DFT results

## wurtzite ZnO (P63mc), oxygen-site arsenic (AsO), ground-state structure at each charge state q
HSE06 results
remark: not checked against measurements
formation energy relative to the unstrained crystal at -1.5% hydrostatic volume strain, charge +1, Fermi energy at the valence band edge: 246 meV
formation energy relative to the unstrained crystal at +1.5% hydrostatic volume strain, charge +1, Fermi energy at the valence band edge: -240 meV
formation energy at +2% (001) biaxial strain relative to the unstrained crystal, charge state +1, Fermi level at the valence band maximum: -439 meV
E_form(ε = -1%) − E_form(ε = 0), uniaxial σ ∥ [100], q = +1, EF = EV, lowest-energy orientation: 49 meV
E_form(ε = +1%) − E_form(ε = 0), uniaxial σ ∥ [100], q = +1, EF = EV, lowest-energy orientation: -69 meV

## 4H-SiC, pair made of a carbon antisite on the silicon site and interstitial hydrogen (C_Si–H_i), ground-state structure at each charge state q
HSE06 results
remark: not checked against measurements
formation energy change ΔE_form of the defect in charge state 0 for a -1.5% hydrostatic change in cell volume: -65 meV
formation energy change ΔE_form of the defect in charge state 0 for a +1.5% hydrostatic change in cell volume: 60 meV
change in defect formation energy at -2% biaxial strain in the (001) plane for charge state 0: -41 meV
change in defect formation energy at +2% biaxial strain in the (001) plane for charge state 0: -20 meV
formation enthalpy change of the defect in charge state 0 with uniaxial loading along [100] to -1% strain, preferred orientation: -121 meV
formation enthalpy change of the defect in charge state 0 with uniaxial loading along [100] to +1% strain, preferred orientation: -61 meV